transition state of the gas-phase protolysis Al(CH3CH(CH3)O)(CH3O)(CH3) + CH3OH → Al(CH3CH(CH3)O)(CH3O)2 + CH4, singlet path; ωB97X-D3(BJ); length of the developing hydrogen–carbon bond: 1.48 angstrom; Mayer bond order of the forming H-C bond: 0.39
reactant complex of the gas-phase protolysis NbH3Cp2 + HI → NbH3CpI + CpH, singlet; ωB97X-D3(BJ); r(H–C) for the bond made in the reaction: 2.76 angstrom; MBO of the H–C bond that forms in the reaction: 0.00
transition state of the gas-phase silylation Ni(CH2CHCH2)Cp + SiHCl3 → Ni(SiCl3)Cp + CH3CHCH2, triplet path; ωB97X-D3(BJ); length of the developing hydrogen–carbon bond: 1.72 angstrom; Mayer bond order of the forming H-C bond: 0.25
reactant complex of the gas-phase protolysis MoCp2Cl2 + HCl → MoCpCl3 + CpH, singlet; ωB97X-D3(BJ); r(H–C) for the bond made in the reaction: 3.06 angstrom; MBO of the H–C bond that forms in the reaction: 0.00